Calculated properties

IrCu2Al4 (space group Cmmm) / HSE06 / computed bandgap energy: 0.00 eV
Ti3La (space group No. 187) / vdW-DF2 / formation energy from the elements: 0.32 eV/atom
CsKSe (space group R-3m) / PBEsol (remark: without LO-TO splitting) / ω_max(Γ): 128 cm^-1
Rh5Ti (space group No. 65) / HSE06 (remark: without LO-TO splitting) / ω_max(Γ): 270 cm^-1
ordered AlAs0.75Sb0.25 (space group No. 115) / r2SCAN / hole effective mass (harmonic mean over directions): 0.260 m_e
Pb2TlKCl6 (space group No. 146) / LDA (remark: doubtful: it relaxed to a cell whose proportions differ from the given one's by over 8%) / min. optical phonon freq. at Γ (imag. as negative): 38.73 cm^-1
Cu7Ge (space group Fm-3m) / BEEF-vdW / mean atomic volume: 12.7 Å³/atom
Bi2Na (space group No. 227) / LDA (remark: doubtful) / formation energy from the elements: -0.12 eV/atom
Cu3Au4 (space group No. 139) / r2SCAN / DOS within ~0.2 eV of EF: 0.280 states/eV per atom
Zn2CdHgS3Se (space group Amm2), +0.75% biaxial strain in the (100) plane / r2SCAN-L / strain-induced change in total energy: 0.589 meV/atom / avg. in-plane stress (+ = tension): 0.790 GPa
GaSi2Ge (space group No. 160) / r2SCAN+SOC / mean atomic volume: 18.1 Å³/atom
Y2LaC3O9F3 (space group No. 38) / PBEsol (remark: doubtful) / hole effective mass (harmonic mean over directions): 2.339 m_e
TlKRb2Cl4 (space group No. 10) / PET-OMat-S (machine-learned potential) / formation energy from the elements: -1.86 eV/atom
CdPbSSe (space group No. 156) / GLLB-SC / hole effective mass (harmonic mean over directions): 0.922 m_e
Pt2NiIr2 (space group No. 166) / PBEsol / min. optical phonon freq. at Γ (imag. as negative): 60.56 cm^-1
Sc3InYN5 (space group Imm2) / LDA / computed bandgap energy: 0.46 eV
CdK2FCl3 (space group No. 71) / HSE06 / formation energy from the elements: -1.96 eV/atom
WC-type NbN, -3% [11-20] uniaxial strain, lateral dimensions fixed / HSE06 (remark: without LO-TO splitting) / ω_max(Γ): 589 cm^-1
antiperovskite SnSr3O, +0.8% [001] uniaxial strain / MACE-MPA-0+D3(BJ) (machine-learned potential) / mean atomic volume: 26.6 Å³/atom
ReV7 (space group No. 139) / HSE06 / min. optical phonon freq. at Γ (imag. as negative): 129.4 cm^-1
VZnGe (space group No. 129) / SevenNet-l3i5 (machine-learned potential) / K0: 117 GPa
Nb3CN2 (space group Cm) / PET-OMAD-S (machine-learned potential) (remark: without LO-TO splitting) / ω_max(Γ): 622 cm^-1
YLaPdCu (space group F-43m) / SevenNet-0 (machine-learned potential) (remark: without LO-TO splitting) / ω_max(Γ): 117 cm^-1
LiNiRhTa (space group No. 119), constrained to the TaRhNiCu lattice / PBEsol (remark: without LO-TO splitting) / ω_max(Γ): 528 cm^-1
AuLaMgP2 (space group No. 156) / MVS / average electron effective mass: 0.48 m_e
Ba4AsCl5 (space group No. 71) / r2SCAN / unit cell dimension a: 4.816 angstrom / cell parameter along the b axis: 8.627 angstrom / c: 17.64 angstrom / mass per unit volume: 3.633 g/cm³ / mean nearest-neighbour (NN) spacing: 3.139 angstrom
TaC (space group Cmcm) / MS0 / DOS within ~0.2 eV of EF: 0.257 states/eV per atom / mean magnitude of the group velocity on the Fermi surface: 7.576 10⁵ m/s
TaGaBa2O6 (space group No. 225) / PBEsol / formation energy from the elements: -2.84 eV/atom
InGa3Te3S (space group P3m1), at 2 GPa / HSE06+D3 / min. optical phonon freq. at Γ (imag. as negative): 23.38 cm^-1
GaRhRuZr (space group No. 216) / PBEsol / mass per unit volume: 10.03 g/cm³ / mean nearest-neighbour (NN) spacing: 2.697 angstrom / unit cell dimension a: 6.229 angstrom / mean Rh-site bond distance (CN = 8): 2.697 angstrom
NbNi3 (space group Pmmn), +1.6% biaxial strain in the (010) plane, other dimensions held / PET-OMat-S (machine-learned potential) / min. optical phonon freq. at Γ (imag. as negative): 121.8 cm^-1
SnCd5S4Te2 (space group No. 156), constrained to the Cd5ZnS4Te2 lattice / PBEsol / min. optical phonon freq. at Γ (imag. as negative): -35.98 cm^-1